Computed values

r²SCAN run on KLiCrO4 (Pna21) finished: gap slope with pressure = -14.6 meV/GPa, calculated gap slope with log volume = 0.45 eV, calculated least direct gap slope with log volume = 0.43 eV, hydrostatic bulk modulus = 30.7 GPa